U2PH2S [P-3m1] / DFT-r2SCAN / calculated band gap with spin-orbit coupling 0.00 eV
CHN5O2 [P21, no. 4] / DFT-HSE06 / calculated least direct gap 4.91 eV / calculated band gap with spin-orbit coupling 4.86 eV
Gd6RhCl10 [P-1, no. 2] / DFT-HSE06 / calculated band gap 0.54 eV
Mn9(PO4)8 [P-1, no. 2] / r²SCAN+U shifted to the HSE06 gap / calculated onset above band gap 0.03 eV / onset of direct absorption at 10 per μm 0.55 eV / direct absorption at 589 nm 1.4 per μm / efficiency of an ideal solar cell 0.5 μm thick by direct absorption 7.6 %
NbV2Se4 [C2/m] / DFT-r2SCAN / electron density of states mass 3.0 m_e / effective density of conduction states at 300 K 1.3e+20 per cm³ / distance to the next conduction band of its spin 0.19 eV / hole mass 1.1 m_e / hole density of states mass 2.0 m_e / effective density of valence states at 300 K 7.4e+19 per cm³
Cs2AgAsI6 [Fm-3m, no. 225] / r²SCAN+rVV10 / mean electron effective mass 0.19 electron masses
C5H6CoO4 [P2/c, no. 13] / DFT-HSE06 / calculated least direct gap 5.19 eV
Rb4NaTl3Br8 [R-3m, no. 166] / r²SCAN+rVV10 shifted to the HSE06 gap / refractive index at long wavelengths 1.82 / electronic permittivity 3.31 / refractive index at 589 nm 1.87 / birefringence at long wavelengths 0.017 / birefringence at 589 nm 0.019 / Abbe number 23
Rb3Al2H9 [P63/mmc, no. 194] / DFT-r2SCAN / mean Bader basin volume (Rb) 27.9 Å³ / mean Bader basin volume (Al) 4.6 Å³ / mean Bader basin volume (H) 13.9 Å³
La3Cu2Ga7 [R-3m] / DFT-r2SCAN / mean Bader charge (La) 1.25 e / mean Bader charge (Cu) -0.39 e / mean Bader charge (Ga) -0.43 e
Mg6Ga2N [Fm-3m, no. 225] / DFT-r2SCAN / states at the Fermi level per eV per atom of its element (Ga 4s) 0.053 / states at the Fermi level per eV per atom of its element (Ga 4p) 1.02 / states at the Fermi level per eV per atom of its element (N 2p) 0.18
Ti7Bi2 [P-62m, no. 189] / DFT-r2SCAN / log moment slope with log volume 7.51 / hydrostatic bulk modulus 89.8 GPa
Cu2AuAsSe4 [I-42m, no. 121] / DFT-r2SCAN / resistivity times mean free path along worst axis 100 ×10⁻¹⁶ Ω m²
Sr2ZnRhO6 [I4/m] / r²SCAN shifted to the HSE06 gap / refractive index at long wavelengths 3.07 / electronic permittivity 9.42 / refractive index at 589 nm 1.93 / birefringence at long wavelengths 0.048 / birefringence at 589 nm 0.091 / onset of direct absorption at 1 per μm 1.46 eV
normal spinel magnesium orthostannate / DFT-r2SCAN / elastic constant (C11) 214 GPa / elastic constant (C12) 130 GPa / elastic constant (C44) 106 GPa
Mg14NbBi [P-6m2, no. 187] / DFT-r2SCAN / mean Bader charge (Mg) 0.64 e / mean Bader charge (Nb) -6.03 e / mean Bader charge (Bi) -2.60 e
C9H11NO5S [P21, no. 4] / r²SCAN+rVV10 / mean Bader charge (C) 0.19 e / mean Bader charge (H) 0.25 e / mean Bader charge (O) -1.33 e / mean Bader charge (N) -1.14 e / mean Bader charge (S) 3.38 e
Ir2Ga2Si [P-3m1, no. 164] / DFT-r2SCAN / volume 15.2 Å³ per atom
KAgUS3 [P21/m, no. 11] / r²SCAN+rVV10 / net magnetic moment 0.33 μB per atom
K2Co3(SO4)3(OH)2·2H2O [Cmc21, no. 36] / r²SCAN+U / magnetisation 0.11 T
SrIrO4 [Pbcm, no. 57] / DFT-r2SCAN / mean Bader charge (Sr) 1.66 e / mean Bader charge (Ir) 2.24 e / mean Bader charge (O) -0.98 e
La2FePdO6 [C2/m, no. 12] / r²SCAN+U / mean electron effective mass 0.85 electron masses
CaCuF4 [I41/a, no. 88] / r²SCAN+U / net magnetic moment 0.00 μB per atom
CuAu6Sn [C2/m] / DFT-r2SCAN / width of hyperbolic range 0.00 eV / mean interband ε2 from 800 to 2500 nm 58
BaAg3Bi2 [C2/m, no. 12] / r²SCAN+rVV10 / plasma frequency 2.77 eV / rms Fermi velocity 5.46 ×10⁵ m/s / resistivity times mean free path 38.5 ×10⁻¹⁶ Ω m² / lowest plasma frequency 1.37 eV / highest plasma frequency 3.52 eV / resistivity times mean free path along best axis 24.1 ×10⁻¹⁶ Ω m²
BaAg2SiSe2S2 [C2] / r²SCAN+rVV10 / nearest neighbours (Si–S) 2.12 Å / nearest neighbours (Si–Se) 2.27 Å / nearest neighbours (Ag–S) 2.58 Å / nearest neighbours (Ba–S) 3.28 Å
Ga2(SeO4)3 [R-3] / DFT-HSE06 / calculated least direct gap 4.93 eV / calculated band gap with spin-orbit coupling 4.92 eV
TlHgCl3 [Pnma] / r²SCAN+rVV10 / bulk over shear modulus 2.35 / longitudinal sound speed 2.26 km/s / transverse sound speed 1.18 km/s / mean sound speed 1.32 km/s / Debye temperature 131 K / minimum lattice thermal conductivity 0.29 W/(m K)
ScPd2 [C2/m, no. 12] / DFT-r2SCAN / electrons per atom (filled shells, Sc 3d) 1.7 / band centre from the Fermi level (filled shells, Sc 3d) -2.74 eV / electrons per atom (filled shells, Pd 4d) 9.3 / band centre from the Fermi level (filled shells, Pd 4d) -3.31 eV
Rh2AgB [P-3m1, no. 164] / DFT-r2SCAN / reflectance (450 nm) 45 % / reflectance (550 nm) 53 % / reflectance (633 nm) 60 % / reflectance (650 nm) 61 %
Ni2AsTe2 [P63/mmc, no. 194] / r²SCAN+rVV10 / interband ε2 (3 eV) 12 / interband ε2 (5 eV) 7.3
Cs2SrV2O7 [C2/c, no. 15] / DFT-r2SCAN / mean electron effective mass 5.80 electron masses